First-principles data

According to r2SCAN, Li4EuN2 (space group I41/amd) has a real part of the relative permittivity at 633 nm of 5.3 and a dielectric loss factor ε″ at 633 nm wavelength of 2.8.

At the r2SCAN level, La2Ni3As (space group Fmmm) shows a real part of the relative permittivity at 633 nm of -6.0 and a dielectric loss factor ε″ at 633 nm wavelength of 20.

At the r2SCAN+rVV10 level, Y4Te7 (space group P-42m) shows a real part of the relative permittivity at 633 nm of 8.6 and a dielectric loss factor ε″ at 633 nm wavelength of 2.8.

At the r2SCAN level, Hf2Hg (space group I4/mmm) shows a real part of the relative permittivity at 633 nm of 8.6 and a dielectric loss factor ε″ at 633 nm wavelength of 20.

According to r2SCAN, Mg8Au (space group I4/mmm) has a real part of the relative permittivity at 633 nm of -32 and a dielectric loss factor ε″ at 633 nm wavelength of 16.

At the r2SCAN level, La2AgAu6 (space group P-3m1) shows a real part of the relative permittivity at 633 nm of -8.5 and a dielectric loss factor ε″ at 633 nm wavelength of 13.

At the r2SCAN level, Ca2Mg2GeSi (space group P-6m2) shows a real part of the relative permittivity at 633 nm of 13 and a dielectric loss factor ε″ at 633 nm wavelength of 45.

At the r2SCAN+rVV10 level, Sr5LaSe6 (space group C2/m) shows a real part of the relative permittivity at 633 nm of 3.7 and a dielectric loss factor ε″ at 633 nm wavelength of 0.29.